DFT results

At the HISS level, interstitial O near the interface of Al2SiO5 on GaN(0001) (1.3 Å into the GaN from interface 2, the N face, (000-1), of GaN against Al2SiO5, bonded to 4 Ga at charge +2, bonded to 3 Ga at charge -2, Fermi level at the VBM of GaN, against O2 molecules) (remark: one site in one model; includes a wider rearrangement of the stack; the defect moves or rebonds away from this site; its depth differs with its charge; not checked against measurements) shows a formation energy (charge +2) of -3.08 eV.
According to HISS, interstitial oxygen near the interface between amorphous Al2O3 and the underlying amorphous SiO2 (2.0 Å into the amorphous Al2O3 layer from interface #1, charge-+1 geometry bonded to 1 Al + 1 O, charge--2 geometry bonded to 3 Al, EF at a-Al2O3 VBM, against the O2 molecule) (remark: one site in one model; not checked against measurements) has a formation energy (charge +1) of -0.66 eV.
At the DFT-r2SCAN level, interstitial F in amorphous Ga-Zn-O with an Ga/Zn atomic ratio of 1/1 (site where it relaxes to a fluoride ion in the -1 charge state, F coordinated to Ga (1.85 Å) and Zn (2.06 Å), Fermi level at the CBM, relative to ½F2) (remark: a learned potential made the glass; not checked against measurements; one site in one model) shows a formation energy (charge -1) of -3.50 eV.
According to HISS, interstitial H in amorphous In-Sn-O with an In/Sn atomic ratio of 9/1 (site-averaged, EF at the CBM, relative to ½H2) (remark: a learned potential made the glass; not checked against measurements) has a formation energy (charge +1) of -0.91 eV and a formation energy (charge -1, counting only the hydride at -1) of 1.35 eV.
According to rev-vdW-DF2, Cu(cyclo[CH2CH2CHCHCH2CHCHCH]) adsorbed on Al/Cu-terminated θ-CuAl2(101) (remark: this method missed its lab check) has a formation energy (against Cu(s), CH4(g) and H2(g)) of 7.79 eV.
At the r2SCAN+rVV10//rev-vdW-DF2 level, SiH3SiH2 adsorbed on Si-terminated Mo3Si(110) precovered with 3.7 PF3 per nm² (1.35 nm² cell) (remark: the same calculation in rev-vdW-DF2 missed its lab check on clean surfaces; the layer rearranges into a higher form than its reference, and a lower one may exist) shows a formation energy (against SiH4(g) and H2(g)) of -1.36 eV.
At the r2SCAN+rVV10//rev-vdW-DF2 level, atomic H adsorbed on Mo(321) precovered with 12.6 NH per nm² (1.11 nm² cell) (remark: the same calculation in rev-vdW-DF2 missed its lab check on clean surfaces) shows a formation energy (against H2(g)) of -0.79 eV and a change in adsorption energy from the clean surface (positive if weaker) of 0.11 eV.
According to r2SCAN+rVV10//rev-vdW-DF2, the CHCHCCCHCHCCH/Rh(100) adsorption system (remark: the same calculation in rev-vdW-DF2 missed its lab check) has a formation energy (against CH4(g) and H2(g)) of 7.76 eV.
According to rev-vdW-DF2, CCHCHCC adsorbed on Al/Ru-terminated RuAl(110) (remark: this method missed its lab check) has a formation energy (against CH4(g) and H2(g)) of 5.60 eV.
At the optB88-vdW//rev-vdW-DF2 level, Al(N(CH3)3) adsorbed on Al-terminated Ni2Al3(10-11) (remark: the same calculation in rev-vdW-DF2 missed its lab check) shows a formation energy (against Al(s), CH4(g), NH3(g) and H2(g)) of 1.39 eV.
At the DFT-r2SCAN level, O_i near the interfaces of HfO2 with a SiO2 interlayer on Si(110) (1.1 Å into the amorphous SiO2 from interface 1, the upper (110) face of Si against SiO2, bonded to 2 Si at charge 0, bonded to 2 Si at charge -2, Fermi level at the VBM of Si, against O2 molecules) (remark: one site in one model; the defect moves or rebonds away from this site; not checked against measurements) shows a formation energy (charge 0) of -4.22 eV.
At the DFT-r2SCAN level, interstitial H near the interface of SiO2 on Si(001) (0.5 Å into the Si from interface 1, bonded to 2 Si at charge +1, bonded to 1 Si at charge -1, Fermi level at the VBM of Si, against H2 molecules) (remark: one site in one model; its depth differs with its charge; not checked against measurements) shows a formation energy (charge +1) of 0.77 eV and a formation energy (charge -1) of 1.93 eV.
According to RPBE//rev-vdW-DF2, N adatom on the Ru(0001) surface with an initial O areal density of 9.8 nm⁻² (periodic surface cell of 1.02 square nanometres) (remark: the same calculation in rev-vdW-DF2 missed its lab check on clean surfaces) has a formation energy (against NH3(g) and H2(g)) of 1.35 eV and a change in adsorption energy from the clean surface (positive if weaker) of 1.29 eV.
According to rev-vdW-DF2, SiF on the Si-terminated tetragonal WSi2(112) surface at an initial O coverage of 12.1 atoms/nm² (periodic surface cell of 1.24 square nanometres) (remark: this method missed its lab check on clean surfaces; the surface itself rearranges; the layer rearranges into a higher form than its reference, and a lower one may exist; an adsorbed state may be short-lived; may include a further rebuilding of the surface) has a formation energy (against HF(g), SiH4(g) and H2(g)) of -0.71 eV and a change in adsorption energy from the clean surface (positive if weaker) of 0.58 eV.
At the rev-vdW-DF2 level, H/CoAl(110) (Al/Co termination, I precoverage 3.3 nm⁻²) (periodic surface cell of 0.91 square nanometres) (remark: this method missed its lab check on clean surfaces) shows a formation energy (against H2(g)) of -0.83 eV and a change in adsorption energy from the clean surface (positive if weaker) of -0.09 eV.
According to DFT-HSE06, a near-interface O_i at the GaN(0001)/HfO2 interface (4.4 Å into the amorphous HfO2 from interface 2, the N face, (000-1), of GaN against HfO2, bonded to 3 Hf + 1 O at charge 0, bonded to 4 Hf at charge -2, Fermi level at the VBM of GaN, against O2 molecules) (remark: one site in one model; includes a wider rearrangement of the stack; not converged with the cell's size; not checked against measurements) has a formation energy (charge 0) of 0.47 eV.
According to optB88-vdW//rev-vdW-DF2, Al(CH3)2 adsorbed on Al-terminated Al3Ta(110) precovered with 3.6 N(CH3)2 per nm² (1.4 nm² cell) (remark: the same calculation in rev-vdW-DF2 missed its lab check on clean surfaces; the layer rearranges into a higher form than its reference, and a lower one may exist) has a formation energy (against Al(s), CH4(g) and H2(g)) of 0.64 eV and a change in adsorption energy from the clean surface (positive if weaker) of 0.09 eV.
At the DFT-r2SCAN level, H at an interstitial site near the interface between (0001)-oriented 4H-SiC and its Al2O3 overlayer (2.4 Å into the amorphous Al2O3 from interface 2, the C face, (000-1), of 4H-SiC against Al2O3, bonded to 1 O at charge +1, bonded to 2 Al at charge -1, Fermi level at the VBM of 4H-SiC, against H2 molecules) (remark: one site in one model; its depth differs with its charge; not checked against measurements) shows a formation energy (charge +1) of -0.96 eV and a formation energy (charge -1) of 1.67 eV.
At the rev-vdW-DF2 level, the CHCHCCHCC/Ir(100) adsorption system (remark: this method missed its lab check) shows a formation energy (against CH4(g) and H2(g)) of 5.25 eV.
According to r2SCAN+rVV10//rev-vdW-DF2, SiH2CH3 adsorbed on the Co/Si-terminated (100) surface of CoSi at an acetylacetonate precoverage of 2.6 nm⁻² (1.56 nm² cell, acac: acetylacetonate) (remark: the same calculation in rev-vdW-DF2 missed its lab check on clean surfaces; the slab's lower magnetic state isn't used) has a formation energy (against CH4(g), SiH4(g) and H2(g)) of 0.11 eV.
According to HISS, F interstitial near the Si4O5N2–Si(001) interface (interface 2, 0.6 Å deep in a-Si4O5N2, charge +1 with 1 Si neighbours, charge -1 with 1 Si neighbours, Fermi energy at the silicon valence-band top, F2-molecule reservoir) (remark: one site in one model; includes a wider rearrangement of the stack; its rebonding leaves an atom further out short of a bond; not checked against measurements) has a formation energy (charge 0) of -3.66 eV.
At the r2SCAN+rVV10//rev-vdW-DF2 level, Co(PF3)4 adsorbed on the Si-terminated CoSi2(111) surface precovered with 6.1 Si atoms/nm² (periodic surface cell of 1.49 square nanometres) (remark: the same calculation in rev-vdW-DF2 missed its lab check on clean surfaces; the surface itself rearranges) shows a formation energy (against Co(s), HF(g), PH3(g) and H2(g)) of -9.95 eV and a change in adsorption energy from the clean surface (positive if weaker) of -1.71 eV.
At the r2SCAN+rVV10//rev-vdW-DF2 level, AlH(CH3)* on Al/Sc-terminated Al3Sc(111) precovered with 8.6 Br*/nm² (periodic surface cell of 1.16 square nanometres) (remark: the same calculation in rev-vdW-DF2 missed its lab check on clean surfaces; an adsorbed state may be short-lived) shows a formation energy (against Al(s) and CH4(g)) of 0.50 eV and a change in adsorption energy from the clean surface (positive if weaker) of 0.80 eV.
At the HSE06+D3(BJ) level, interstitial hydrogen near the interface between amorphous Al2O3 and monolayer MoS2 (0.1 Å into the monolayer MoS2 from interface 2, bonded to 1 O at charge +1, bonded to 1 Al at charge -1, Fermi level at the VBM of monolayer MoS2, against H2 molecules) (remark: one site in one model; not checked against measurements) shows a formation energy (charge -1) of 3.46 eV.
According to rev-vdW-DF2, the CCHCHCCO/Pt(111) adsorption system (remark: this method missed its lab check) has a formation energy (against CH4(g), H2O(g) and H2(g)) of 5.95 eV.
At the HISS level, interstitial O in amorphous In-Ga-O with an In/Ga atomic ratio of 1/5 (at a site where it rests at charge 0 as a peroxide ion, with O bonded to Ga at 1.87 Å, Ga at 2.12 Å, and O bonded to Ga at 1.89 Å, Fermi level at the conduction band minimum, against ½O2) (remark: a learned potential made the glass; not checked against measurements, and a related check on crystals missed; one site in one model) shows a formation energy (charge 0) of 1.17 eV.
According to DFT-r2SCAN, near-interface C interstitial in the nitrided SiO2/4H-SiC(11-20) stack (2.3 Å into the 4H-SiC from interface 2, bonded to 1 C + 1 N + 1 Si at charge +2, bonded to 4 Si at charge -1, Fermi level at the VBM of 4H-SiC, against graphite) (remark: one site in one model; its depth differs with its charge; not checked against measurements) has a formation energy (charge +2) of 4.07 eV.
At the RPBE//rev-vdW-DF2 level, the CH3CHC adsorbate on the Si/Ti-terminated Ti5Si3(0001) facet (remark: the same calculation in rev-vdW-DF2 missed its lab check; the program warned about an electronic state) shows a formation energy (against CH4(g) and H2(g)) of 2.93 eV.
At the HISS level, a single N2 molecule in an interstitial position in amorphous 1:5 In-Zn oxide (void-adjacent site where it sits as molecular N2 in charge state 0, neither N bonded to a metal, EF at the CBM, relative to N2 gas) (remark: a learned potential made the glass; not checked against measurements; without dispersion; one site in one model; includes a lasting rearrangement of the glass) shows a formation energy (charge 0) of 1.66 eV.
According to DFT-r2SCAN, Zr_Al defect near the interface between amorphous ZrO2 and the amorphous Al2O3 beneath it (2.0 Å into the amorphous Al2O3 from interface 1, at a site bonded to 5 O, Fermi level at the VBM of amorphous ZrO2, against hcp Zr and fcc Al) (remark: one site in one model; not checked against measurements) has a formation energy (charge +1) of -3.43 eV.
At the RPBE//rev-vdW-DF2 level, Ni(cyclo[C(CHCH3)CHCHCHCH]) adsorbed at NiAl(100) terminated by Al (remark: the same calculation in rev-vdW-DF2 missed its lab check) shows a formation energy (against Ni(s), CH4(g) and H2(g)) of 6.90 eV.
According to HSE06 (relaxed in HSE06), F on O's site in amorphous In-Ga-Zn oxide (In:Ga:Zn = 1:3:2) (at an O site originally bonded to Ga at 1.86 Å, Ga at 1.89 Å, In at 2.19 Å, Fermi level at the conduction band minimum, against ½F2 and ½O2) (remark: a learned potential made the glass; not checked against measurements; one site in one model) has a formation energy (charge +1) of -0.25 eV.